NiZn$_{15}$ (P-6m2, no. 187) by r2SCAN meta-GGA → volume-normalised absorption cross-section of a small spherical particle in water over 400–700 nm 7.0 μm²/μm³, volume-normalised absorption cross-section of a small spherical particle in water over 700–1350 nm 3.6 μm²/μm³
Mg$_7$Al$_{13}$ (P-3m1, no. 164) by r2SCAN meta-GGA → volume-normalised absorption cross-section of a small spherical particle in water over 400–700 nm 5.0 μm²/μm³, volume-normalised absorption cross-section of a small spherical particle in water over 700–1350 nm 1.4 μm²/μm³
MgGa$_5$ (C2/m, no. 12) by r2SCAN meta-GGA → volume-normalised absorption cross-section of a small spherical particle in water over 400–700 nm 3.9 μm²/μm³, volume-normalised absorption cross-section of a small spherical particle in water over 700–1350 nm 0.99 μm²/μm³
Ba$_2$Pt$_6$AsP (R-3m, no. 166) by r2SCAN meta-GGA → volume-normalised absorption cross-section of a small spherical particle in water over 400–700 nm 18 μm²/μm³, volume-normalised absorption cross-section of a small spherical particle in water over 700–1350 nm 7.1 μm²/μm³